Simulation summary

| formula | space group | method | lowest optical phonon at the zone centre (negative if imaginary) [cm⁻¹] |
|---|---|---|---|
| TaSi3C2Ge2 | Cm, no. 8 | PET-OMAD-S (machine-learned potential) | 69.53 |